{"formula": "Cu1 Ge4 Ni7", "sg": "Pm", "xc": "DFT (r2SCAN)", "density [g/cm³]": 9.06, "energy above competing phases [meV/atom]": 31, "cohesive energy [eV/atom]": 4.55, "states at Fermi level [per eV per atom]": 0.47}
{"formula": "Fe1 Ir1 Ta6", "sg": "Pm3̄", "xc": "DFT (r2SCAN)", "volume [Å³ per atom]": 17}
{"formula": "Mg3Hg2Be5F20", "sg": "Fddd", "xc": "DFT (r2SCAN)", "volume [Å³ per atom]": 11}
{"formula": "Mn1 N18 Nb35", "sg": "P1", "xc": "DFT (r2SCAN)", "largest atomic moment [μB]": 3.36, "lead of parallel spins over the best other order [meV per magnetic atom]": -4}